According to r2SCAN+rVV10, Pt3Cs2Si4 [#72] (non-spin-polarized) has a volume per atom of 26 Å³/atom. According to r2SCAN, ordered W0.25Mo1.75N3 [#1] has a volume per atom of 10 Å³/atom.